DFT results

We ran one-shot HSE06 on r²SCAN+rVV10 orbitals and geometries on a free-standing (-111) slab of monoclinic (P21/c) HfO2 with 6 cation layers (adsorbate-free, 1 Ba substituted for Hf and 1 O removed per 44 Å² cell, Ba at the film center) (remark: not checked against measurements) and found that its solution energy (taking up rock-salt BaO and giving off monoclinic HfO2) is 2.146 eV per Ba.